Simulation summary

At the r2SCAN level, Si: silicon with 2 Pt and 2 H added, structure eb4012 shows an E_rel (start = 0) of -0.43 eV.